{"formula": "amorphous In-Ga mixed oxide with a molar In-to-Ga ratio of 1:2", "case": "Ga atom (neighbours O at 1.81, 1.84, 1.85 and 1.85 Å; nearest metal In at 3.07 Å; 2.44 Å from the defect) at interstitial H (charge +1; as a hydroxyl; nearest metals Ga at 2.4 Å, In at 2.8 Å, Ga at 2.8 Å, In at 3.0 Å and Ga at 3.1 Å)", "xc": "r2SCAN", "remark": "not checked against measurements; a learned potential made the glass; without the cell's charged background, about 0.2 eV higher per unit of positive charge; with the core hole its sign may differ", "initial-state Ga 1s core-level binding energy shift relative to the Ga average in the defect-free film [eV]": 0.07, "ΔE_B(Ga 1s, initial state) with respect to the same site in the defect-free cell [eV]": 0.53}
{"formula": "amorphous In-Ga-Zn-O (In:Ga:Zn = 2:1:2)", "case": "Ga atom (neighbours O at 1.82, 1.82, 1.90 and 1.95 Å; nearest metal Ga at 2.79 Å; 1.64 Å from the defect) at an O vacancy (charge +2; the missing O was bonded to 2 In, 1 Ga and 1 Zn; nearest metals Ga at 1.6 Å, Zn at 1.9 Å, In at 2.5 Å, In at 2.7 Å and In at 3.3 Å)", "xc": "r2SCAN", "remark": "not checked against measurements; a learned potential made the glass; includes a lasting rearrangement of the glass; without the cell's charged background, about 0.2 eV higher per unit of positive charge; with the core hole its sign may differ", "initial-state Ga 1s core-level binding energy shift relative to the Ga average in the defect-free film [eV]": 0.56, "ΔE_B(Ga 1s, initial state) with respect to the same site in the defect-free cell [eV]": 0.84}
{"formula": "amorphous In-Ga-Zn-O (In:Ga:Zn = 2:3:1)", "case": "Ga atom (with a share of the trapped electrons; neighbours O at 1.96, 1.96 and 1.99 Å; nearest metal Zn at 2.32 Å; 2.84 Å from the defect) at interstitial H (charge -1; as a hydroxyl; nearest metals In at 2.6 Å, Ga at 2.8 Å, In at 2.9 Å, Ga at 3.0 Å and In at 3.1 Å)", "xc": "r2SCAN", "remark": "not checked against measurements; a learned potential made the glass; metals trap two of the electrons, and in HSE06 such forms are almost never as stable as charge +1; includes a lasting rearrangement of the glass; without the cell's charged background, about 0.2 eV higher per unit of positive charge; with the core hole its sign may differ", "initial-state Ga 1s core-level binding energy shift relative to the Ga average in the defect-free film [eV]": -0.12, "ΔE_B(Ga 1s, initial state) with respect to the same site in the defect-free cell [eV]": -0.27}
{"formula": "amorphous In-Ga-Zn-O (In:Ga:Zn = 3:2:1)", "case": "Ga atom (bonded to 5 O; 3.42 Å from the defect) at interstitial H (charge +1; as a hydroxyl; nearest metals Zn at 2.4 Å, In at 2.6 Å, Zn at 2.8 Å, Ga at 3.2 Å and Ga at 3.4 Å)", "xc": "r2SCAN", "remark": "not checked against measurements; a learned potential made the glass; without the cell's charged background, about 0.2 eV higher per unit of positive charge; with the core hole its sign may differ", "initial-state Ga 1s core-level binding energy shift relative to the Ga average in the defect-free film [eV]": 0.20, "ΔE_B(Ga 1s, initial state) with respect to the same site in the defect-free cell [eV]": 0.09}
{"formula": "amorphous Ga-Zn oxide (Ga:Zn = 2:1)", "case": "Ga atom (bonded to 4 O; 2.36 Å from the defect) at interstitial H (charge -1; as a hydroxyl; nearest metals Zn at 2.3 Å, Ga at 2.4 Å, Ga at 2.5 Å, Ga at 2.7 Å and Ga at 2.8 Å)", "xc": "r2SCAN", "remark": "not checked against measurements; a learned potential made the glass; metals trap two of the electrons; includes a lasting rearrangement of the glass; without the cell's charged background, about 0.2 eV higher per unit of positive charge; with the core hole its sign may differ", "initial-state Ga 1s core-level binding energy shift relative to the Ga average in the defect-free film [eV]": 0.18, "ΔE_B(Ga 1s, initial state) with respect to the same site in the defect-free cell [eV]": 0.24}
{"formula": "amorphous In-Ga-Zn-O (In:Ga:Zn = 1:3:2)", "case": "Ga atom (bonded to 4 O; 3.91 Å from the defect) at an O vacancy (charge 0; the missing O was bonded to 2 Ga and 2 Zn; nearest metals Zn at 1.5 Å, Ga at 1.5 Å, Zn at 2.3 Å, Ga at 2.3 Å and Ga at 3.5 Å)", "xc": "r2SCAN", "remark": "not checked against measurements; a learned potential made the glass; with the core hole its sign may differ", "initial-state Ga 1s core-level binding energy shift relative to the Ga average in the defect-free film [eV]": -0.02, "ΔE_B(Ga 1s, initial state) with respect to the same site in the defect-free cell [eV]": -0.12}
{"formula": "amorphous In-Ga mixed oxide with a molar In-to-Ga ratio of 2:1", "case": "Ga atom (bonded to 4 O; 3.32 Å from the defect) at two interstitial H from a split H2 (charge 0; as one H on metal and a hydroxyl; the metals nearest to either H are In at 1.7 Å, Ga at 2.5 Å, In at 2.7 Å, In at 2.8 Å and In at 3.0 Å)", "xc": "r2SCAN", "remark": "not checked against measurements; a learned potential made the glass; with the core hole its sign may differ", "initial-state Ga 1s core-level binding energy shift relative to the Ga average in the defect-free film [eV]": -0.01, "ΔE_B(Ga 1s, initial state) with respect to the same site in the defect-free cell [eV]": -0.22}
{"formula": "amorphous InGaZnO4 (cooled at 3 K/ps)", "case": "Ga atom (with a share of the trapped electrons; neighbours O at 1.88, 1.93 and 1.94 Å; nearest metal Zn at 2.40 Å; 1.53 Å from the defect) at an O vacancy with one H 3.6 Å away (charge -1; as H on metal; the missing O was bonded to 2 In and 1 Zn; the metals nearest to the vacant site are Zn at 1.4 Å, Ga at 1.5 Å, In at 2.4 Å, Zn at 2.9 Å and Zn at 3.5 Å)", "xc": "r2SCAN", "remark": "not checked against measurements; a learned potential made the glass; metals trap two of the electrons, and in HSE06 such forms are almost never as stable as charge +1; without the cell's charged background, about 0.2 eV higher per unit of positive charge; with the core hole its sign may differ", "initial-state Ga 1s core-level binding energy shift relative to the Ga average in the defect-free film [eV]": 0.01, "ΔE_B(Ga 1s, initial state) with respect to the same site in the defect-free cell [eV]": 0.18}
{"formula": "amorphous In-Ga-Zn-O (In:Ga:Zn = 1:4:1)", "case": "Ga atom (bonded to 4 O; 3.03 Å from the defect) at an O vacancy (charge +2; the missing O was bonded to 2 Ga and 1 Zn; nearest metals Ga at 2.1 Å, Ga at 2.4 Å, Ga at 2.8 Å, Ga at 3.0 Å and Zn at 3.2 Å)", "xc": "r2SCAN", "remark": "not checked against measurements; a learned potential made the glass; without the cell's charged background, about 0.2 eV higher per unit of positive charge; with the core hole its sign may differ", "initial-state Ga 1s core-level binding energy shift relative to the Ga average in the defect-free film [eV]": -0.07, "ΔE_B(Ga 1s, initial state) with respect to the same site in the defect-free cell [eV]": 0.07}
{"formula": "amorphous In-Ga mixed oxide with a molar In-to-Ga ratio of 1:1", "case": "Ga atom (bonded to 4 O; 3.89 Å from the defect) at an O vacancy holding one H (charge +1; as H on metal; the missing O was bonded to 3 In and 1 Ga; nearest metals Ga at 1.9 Å, In at 2.3 Å, In at 2.6 Å, In at 2.7 Å and Ga at 3.6 Å)", "xc": "r2SCAN", "remark": "not checked against measurements; a learned potential made the glass; without the cell's charged background, about 0.2 eV higher per unit of positive charge; with the core hole its sign may differ", "initial-state Ga 1s core-level binding energy shift relative to the Ga average in the defect-free film [eV]": 0.12, "ΔE_B(Ga 1s, initial state) with respect to the same site in the defect-free cell [eV]": 0.12}
{"formula": "amorphous Ga-Zn mixed oxide with a molar Ga-to-Zn ratio of 5:1", "case": "Ga atom (neighbours O at 1.86, 1.87, 1.96 and 2.18 Å; H at 1.55 Å; nearest metal Ga at 2.77 Å; 1.55 Å from the defect) at interstitial H (charge -1; as H on metal; nearest metals Ga at 1.6 Å, Ga at 2.1 Å, Ga at 2.5 Å, Ga at 3.0 Å and Ga at 3.7 Å)", "xc": "r2SCAN", "remark": "not checked against measurements; a learned potential made the glass; usually not the lowest form at this charge; includes a lasting rearrangement of the glass; without the cell's charged background, about 0.2 eV higher per unit of positive charge; with the core hole its sign may differ", "initial-state Ga 1s core-level binding energy shift relative to the Ga average in the defect-free film [eV]": -0.31, "ΔE_B(Ga 1s, initial state) with respect to the same site in the defect-free cell [eV]": -0.17}
{"formula": "amorphous Ga-Zn oxide (Ga:Zn = 1:5)", "case": "Ga atom (bonded to 4 O; 2.23 Å from the defect) at interstitial H (charge -1; as a hydroxyl; nearest metals Ga at 2.2 Å, Ga at 2.5 Å, Zn at 2.6 Å, Zn at 2.6 Å and Zn at 2.9 Å)", "xc": "r2SCAN", "remark": "not checked against measurements; a learned potential made the glass; it may ionize in a larger cell; metals trap two of the electrons, and in HSE06 such forms are almost never as stable as charge +1; without the cell's charged background, about 0.2 eV higher per unit of positive charge; with the core hole its sign may differ", "initial-state Ga 1s core-level binding energy shift relative to the Ga average in the defect-free film [eV]": 0.29, "ΔE_B(Ga 1s, initial state) with respect to the same site in the defect-free cell [eV]": 0.25}
{"formula": "amorphous Ga-Zn oxide (Ga:Zn = 1:1)", "case": "Ga atom (bonded to 4 O; 2.76 Å from the defect) at an O vacancy holding one H (charge -1; as H on metal; the missing O was bonded to 1 Ga and 3 Zn; nearest metals Ga at 1.8 Å, Zn at 2.6 Å, Zn at 2.6 Å, Zn at 2.7 Å and Ga at 2.8 Å)", "xc": "r2SCAN", "remark": "not checked against measurements; a learned potential made the glass; metals trap two of the electrons; includes a lasting rearrangement of the glass; without the cell's charged background, about 0.2 eV higher per unit of positive charge; with the core hole its sign may differ", "initial-state Ga 1s core-level binding energy shift relative to the Ga average in the defect-free film [eV]": -0.05, "ΔE_B(Ga 1s, initial state) with respect to the same site in the defect-free cell [eV]": 0.02}
{"formula": "a-Ga2O3", "case": "Ga atom (bonded to 4 O; 3.95 Å from the defect) at interstitial H (charge -1; as H on metal; nearest metals Ga at 1.7 Å, Ga at 1.8 Å, Ga at 2.6 Å, Ga at 2.9 Å and Ga at 3.2 Å)", "xc": "r2SCAN", "remark": "not checked against measurements; a learned potential made the glass; usually not the lowest form at this charge; without the cell's charged background, about 0.2 eV higher per unit of positive charge; with the core hole its sign may differ", "initial-state Ga 1s core-level binding energy shift relative to the Ga average in the defect-free film [eV]": 0.09, "ΔE_B(Ga 1s, initial state) with respect to the same site in the defect-free cell [eV]": -0.43}
{"formula": "amorphous In-Ga mixed oxide with a molar In-to-Ga ratio of 1:5", "case": "Ga atom (neighbours O at 1.88, 1.90, 1.94, 1.95 and 1.96 Å; nearest metal Ga at 2.91 Å; 2.62 Å from the defect) at interstitial H (charge +1; as a hydroxyl; nearest metals Ga at 2.3 Å, Ga at 2.5 Å, Ga at 2.6 Å, Ga at 2.7 Å and Ga at 2.9 Å)", "xc": "r2SCAN", "remark": "not checked against measurements; a learned potential made the glass; without the cell's charged background, about 0.2 eV higher per unit of positive charge; with the core hole its sign may differ", "initial-state Ga 1s core-level binding energy shift relative to the Ga average in the defect-free film [eV]": 0.18, "ΔE_B(Ga 1s, initial state) with respect to the same site in the defect-free cell [eV]": 0.38}
{"formula": "amorphous In-Ga-Zn-O (In:Ga:Zn = 1:1:2)", "case": "Ga atom (bonded to 4 O; 3.26 Å from the defect) at an O vacancy holding one H (charge -1; as H on metal; the missing O was bonded to 1 Ga and 2 Zn; nearest metals Zn at 1.6 Å, Ga at 1.7 Å, Zn at 2.1 Å, Zn at 3.2 Å and Ga at 3.3 Å)", "xc": "r2SCAN", "remark": "not checked against measurements; a learned potential made the glass; it may ionize in a larger cell; metals trap two of the electrons, and in HSE06 such forms are almost never as stable as charge +1; without the cell's charged background, about 0.2 eV higher per unit of positive charge; with the core hole its sign may differ", "initial-state Ga 1s core-level binding energy shift relative to the Ga average in the defect-free film [eV]": -0.21, "ΔE_B(Ga 1s, initial state) with respect to the same site in the defect-free cell [eV]": -0.20}
{"formula": "amorphous Ga-Zn mixed oxide with a molar Ga-to-Zn ratio of 1:2", "case": "Ga atom (bonded to 4 O; 3.35 Å from the defect) at an O vacancy holding one H (charge -1; as H on metal; the missing O was bonded to 1 Ga and 3 Zn; nearest metals Ga at 1.7 Å, Zn at 1.9 Å, Zn at 2.1 Å, Zn at 2.3 Å and Ga at 3.5 Å)", "xc": "r2SCAN", "remark": "not checked against measurements; a learned potential made the glass; metals trap two of the electrons, and in HSE06 such forms are almost never as stable as charge +1; without the cell's charged background, about 0.2 eV higher per unit of positive charge; with the core hole its sign may differ", "initial-state Ga 1s core-level binding energy shift relative to the Ga average in the defect-free film [eV]": 0.11, "ΔE_B(Ga 1s, initial state) with respect to the same site in the defect-free cell [eV]": -0.19}
{"formula": "amorphous In-Ga-Zn-O (In:Ga:Zn = 2:1:1)", "case": "Ga atom (bonded to 4 O; 2.99 Å from the defect) at interstitial H (charge -1; as a hydroxyl; nearest metals Zn at 2.4 Å, Zn at 2.4 Å, Ga at 2.8 Å, In at 2.9 Å and Ga at 3.0 Å)", "xc": "r2SCAN", "remark": "not checked against measurements; a learned potential made the glass; it may ionize in a larger cell; metals trap two of the electrons, and in HSE06 such forms are almost never as stable as charge +1; without the cell's charged background, about 0.2 eV higher per unit of positive charge; with the core hole its sign may differ", "initial-state Ga 1s core-level binding energy shift relative to the Ga average in the defect-free film [eV]": 0.10, "ΔE_B(Ga 1s, initial state) with respect to the same site in the defect-free cell [eV]": -0.03}
{"formula": "amorphous In-Ga-Zn oxide (In:Ga:Zn = 2:1:3)", "case": "Ga atom (bonded to 5 O; to 4 O without the defect; 3.83 Å from the defect) at interstitial H (charge -1; as H on metal; nearest metals Zn at 1.6 Å, Zn at 1.7 Å, Zn at 2.8 Å, Zn at 2.8 Å and Ga at 3.0 Å)", "xc": "r2SCAN", "remark": "not checked against measurements; a learned potential made the glass; usually not the lowest form at this charge; without the cell's charged background, about 0.2 eV higher per unit of positive charge; with the core hole its sign may differ", "initial-state Ga 1s core-level binding energy shift relative to the Ga average in the defect-free film [eV]": -0.06, "ΔE_B(Ga 1s, initial state) with respect to the same site in the defect-free cell [eV]": -0.38}